α-gallium nitride, interstitial fluorine adjacent to a substitutional iron impurity at the gallium site (Fᵢ–Fe(Ga)), lowest formation energy configuration for each q by DD-r²SCAN (remark: not checked against measurements) -> lowest principal value of the elastic dipole (positive if it expands the crystal) (charge -1, Fermi level at the valence band top) 11.1 eV, middle principal value of the elastic dipole (positive if it expands the crystal) (charge -1, Fermi level at the valence band top) 11.4 eV, highest principal value of the elastic dipole (positive if it expands the crystal) (charge -1, Fermi level at the valence band top) 13.9 eV
diamond cubic Si (Fd-3m), S on Si's site next to a vacancy of Si, in its lowest form at each charge by HSE06 (remark: the spin is unsure) -> lowest principal value of the elastic dipole (positive if it expands the crystal) (charge 0) -30.0 eV, middle principal value of the elastic dipole (positive if it expands the crystal) (charge 0) -10.4 eV, highest principal value of the elastic dipole (positive if it expands the crystal) (charge 0) -2.2 eV
monoclinic hafnium oxide (P2₁/c, No. 14), interstitial lithium adjacent to a substitutional indium impurity at the hafnium site (Liᵢ–In(Hf)), lowest formation energy configuration for each q by r2SCAN (remark: not checked against measurements) -> lowest principal value of the elastic dipole (positive if it expands the crystal) (charge 0) 2.5 eV, middle principal value of the elastic dipole (positive if it expands the crystal) (charge 0) 4.9 eV, highest principal value of the elastic dipole (positive if it expands the crystal) (charge 0) 11.2 eV
wurtzite ZnO (P63mc), In on Zn's site next to N on O's site, in its lowest form at each charge by DD-r²SCAN (remark: not checked against measurements) -> lowest principal value of the elastic dipole (positive if it expands the crystal) (charge 0) 6.9 eV, middle principal value of the elastic dipole (positive if it expands the crystal) (charge 0) 7.7 eV, highest principal value of the elastic dipole (positive if it expands the crystal) (charge 0) 7.7 eV